{"compound": "antimony selenide iodide", "space_group": "Pnma, No. 62", "method": "r²SCAN+rVV10", "average phonon frequency of the Sb atoms [cm^-1]": 101, "average phonon frequency of the Se atoms [cm^-1]": 142, "average phonon frequency of the I atoms [cm^-1]": 71}
{"compound": "Ge(SO3)2", "space_group": "P21/c, No. 14", "system": "p-type carriers", "method": "r²SCAN+SOC", "remark": "The holes are so heavy that they may hop rather than move in bands, which the calculation assumes", "Seebeck coefficient at 600 K and a carrier concentration of 1e+18 cm⁻³ [uV/K]": 865, "Seebeck coefficient at 600 K and a carrier concentration of 1e+19 cm⁻³ [uV/K]": 666, "Seebeck coefficient at 600 K and a carrier concentration of 1e+20 cm⁻³ [uV/K]": 468, "Seebeck coefficient at 600 K and a carrier concentration of 1e+21 cm⁻³ [uV/K]": 269}
{"compound": "chalcopyrite magnesium silicon arsenide", "space_group": "I-42d, No. 122", "system": "conduction electrons", "method": "PBEsol on HSE06 bands", "highest phonon energy ħω_max [meV]": 51}
{"compound": "Sr2RhTaO6", "space_group": "I4/m", "system": "electrons", "method": "r²SCAN+SOC", "Seebeck coefficient at 900 K and a carrier concentration of 1e+18 cm⁻³ [uV/K]": -695, "Seebeck coefficient at 900 K and a carrier concentration of 1e+19 cm⁻³ [uV/K]": -498, "Seebeck coefficient at 900 K and a carrier concentration of 1e+20 cm⁻³ [uV/K]": -303, "Seebeck coefficient at 900 K and a carrier concentration of 1e+21 cm⁻³ [uV/K]": -134}